Ti2CrCoPt2Al2 in #115 | DFT (PBEsol) | near-Fermi-level density of states (DOS, window half-width ≈ 0.4 eV): 0.587 states/eV per atom | spin polarisation near the Fermi level: 11.83 % | maximum site-projected spin moment: 1.107 μB
HfZr3WC5 in #160, neutral hafnium-on-zirconium antisite (Hf_Zr) (site 2 of 3), 30-atom host supercell | v2-sregTM (remark: doubtful: the cells may differ in a second way, such as a distortion that only some of them made, so their differences needn't come from the stated change) | near-Fermi-level density of states (DOS, window half-width ≈ 0.4 eV): 0.206 states/eV per atom
Zr5GaSn2 in I4/mcm | DFT (r2SCAN) | near-Fermi-level density of states (DOS, window half-width ≈ 0.4 eV): 0.884 states/eV per atom
BaPtIn5 in #123, neutral platinum-on-indium antisite (Pt_In) (3-fold site), 28-atom host supercell | r2SCAN+SOC | near-Fermi-level density of states (DOS, window half-width ≈ 0.4 eV): 0.391 states/eV per atom
filled skutterudite CaFe4Sb12, lead incorporated on the antimony sublattice (Pb_Sb), substitution level 1/24 | DFT (PBEsol) | near-Fermi-level density of states (DOS, window half-width ≈ 0.4 eV): 0.718 states/eV per atom | spin polarisation near the Fermi level: -43.56 % | total spin moment per cell: 4.471 μB | maximum site-projected spin moment: 0.705 μB
Hg2NbF6 in #162, neutral niobium-on-mercury antisite (Nb_Hg), 27-atom host supercell | OFR2 | near-Fermi-level density of states (DOS, window half-width ≈ 0.4 eV): 0.248 states/eV per atom
Ru2Si in Pnma | HISS | near-Fermi-level density of states (DOS, window half-width ≈ 0.4 eV): 0.446 states/eV per atom
Rh2PtIn in I4/mmm, neutral In-on-Pt antisite, 32-atom cell | DFT (PBEsol) | near-Fermi-level density of states (DOS, window half-width ≈ 0.4 eV): 0.961 states/eV per atom
La5ZrZn6Sn6 in P3, far pair | hybrid DFT (HSE06) | near-Fermi-level density of states (DOS, window half-width ≈ 0.4 eV): 0.288 states/eV per atom
Nb3Ge2 in #127, neutral niobium-on-germanium antisite (Nb_Ge), 30-atom host supercell | DFT (PBEsol) | near-Fermi-level density of states (DOS, window half-width ≈ 0.4 eV): 0.581 states/eV per atom
Ca3Cu4 in #148, silver incorporated on the copper sublattice (Ag_Cu) (site 1 of 3), substitution level 1/16 | WC | near-Fermi-level density of states (DOS, window half-width ≈ 0.4 eV): 0.468 states/eV per atom
cadmium monoxide (CdO) in #225, erbium incorporated on the cadmium sublattice (Er_Cd), substitution level 1/16 | LDA+U+SOC | near-Fermi-level density of states (DOS, window half-width ≈ 0.4 eV): 0.070 states/eV per atom | total spin moment per cell: 2.7 μB | maximum site-projected spin moment: 2.664 μB | maximum absolute m_orb over all atomic sites: 3.886 μB
Mo3ReS6Se2 in #44, vanadium incorporated on the molybdenum sublattice (next to 6 S), substitution level 1/6 | rVV10 | near-Fermi-level density of states (DOS, window half-width ≈ 0.4 eV): 0.318 states/eV per atom
Sc8Ge3BiTe4 in R-3m, neutral Ge-on-Te antisite (site 2 of 2), 32-atom cell | hybrid DFT (HSE06) | near-Fermi-level density of states (DOS, window half-width ≈ 0.4 eV): 0.140 states/eV per atom
auricupride (AuCu3), beryllium incorporated on the gold sublattice (Be_Au), substitution level 1/8 | r2SCAN+SOC (remark: doubtful) | near-Fermi-level density of states (DOS, window half-width ≈ 0.4 eV): 0.296 states/eV per atom
RhPtGa4 in #123, zinc incorporated on the gallium sublattice (Zn_Ga), substitution level 1/16 | hybrid DFT (HSE06) | near-Fermi-level density of states (DOS, window half-width ≈ 0.4 eV): 0.365 states/eV per atom
Mg5Zn4 in I4/mmm, Ga substituting for Zn, 1 in 12 | HISS | near-Fermi-level density of states (DOS, window half-width ≈ 0.4 eV): 0.285 states/eV per atom
Cu3SbSe4 in #31, neutral missing selenium atom (V_Se) (site 2 of 3), 32-atom host supercell | DFT (r2SCAN) | near-Fermi-level density of states (DOS, window half-width ≈ 0.4 eV): 0.315 states/eV per atom
1T-niobium(IV) telluride in #164, lead incorporated on the niobium sublattice (Pb_Nb), dopant: Pb, 11.1% | HSE06+D3(BJ) (remark: doubtful: the cells may differ in a second way, such as a distortion that only some of them made, so their differences needn't come from the stated change) | near-Fermi-level density of states (DOS, window half-width ≈ 0.4 eV): 0.364 states/eV per atom
Hf3Ti3VN7 in #160 | r2SCAN+D3(BJ)-ATM+SOC | near-Fermi-level density of states (DOS, window half-width ≈ 0.4 eV): 0.430 states/eV per atom
ScRuAl5 in P4/mmm, Co substituting for Ru, 1 in 4 | DFT (r2SCAN) | near-Fermi-level density of states (DOS, window half-width ≈ 0.4 eV): 0.340 states/eV per atom
Pt9AlSn2 in P4/mmm, Co substituting for Pt (site 3 of 4), 1 in 36 | DFT (r2SCAN) | near-Fermi-level density of states (DOS, window half-width ≈ 0.4 eV): 0.381 states/eV per atom | spin polarisation near the Fermi level: -8.88 % | total spin moment per cell: 2.832 μB | maximum site-projected spin moment: 2.015 μB
RhPtGe in F-43m, neutral Pt vacancy, 24-atom cell | r2SCAN-L | near-Fermi-level density of states (DOS, window half-width ≈ 0.4 eV): 0.406 states/eV per atom
L12 Ni3Ge | AM05 | near-Fermi-level density of states (DOS, window half-width ≈ 0.4 eV): 0.685 states/eV per atom